Simulation summary

Ba4TeI4 [C2/m], (010) face, 7.3 Å slab by DFT (PBEsol) → density of states within about 0.2 eV of the Fermi level 0.713 states/eV per atom
Sc5Co4Cu [P4/mmm], (110) face, 4.3 Å slab by optB88-vdW → density of states within about 0.2 eV of the Fermi level 0.985 states/eV per atom
Ba2CuZn [R3m] by r2SCAN meta-GGA → density of states within about 0.2 eV of the Fermi level 0.863 states/eV per atom, mean Fermi velocity 3.757 10⁵ m/s
VRu2Zn [Fm-3m], (110) face, 8.4 Å slab by r2SCAN meta-GGA → density of states within about 0.2 eV of the Fermi level 0.693 states/eV per atom